crystal & system & theory & remark & initial-state ΔBE(O 1s) vs. the O mean in the defect-free film [eV] & initial-state O 1s core-level binding energy shift relative to the same atom in the defect-free structure [eV] \\
\hline
amorphous In-Ga-Zn oxide (In:Ga:Zn = 5:1:6) & O atom (bonded to 2 In and 2 Zn; 3.17 Å from the defect) at an O vacancy holding one H (charge +1; as H on metal; the missing O was bonded to 2 In and 2 Zn; nearest metals Zn at 1.7 Å, In at 2.0 Å, In at 2.6 Å, Zn at 2.8 Å and Zn at 3.0 Å) & r2SCAN & not checked against measurements; a learned potential made the glass; without the cell's charged background, about 0.2 eV higher per unit of positive charge; with the core hole its sign may differ & 0.28 & 0.26 \\